Calculated properties

compound	method	dopant-induced volume change [Å^3]	residual ΔE after dopant removal [eV]	unsigned residual change in volume following dopant removal [Å^3]
substitutional P at the Ge site with 7 Ti and 2 Si neighbours (site 6) in the amorphous layer of the a-Ti0.62(Si,Ge)0.38/Si0.5Ge0.5 contact (sample 4)	DFT-r2SCAN	-2.05	0.0011	0.030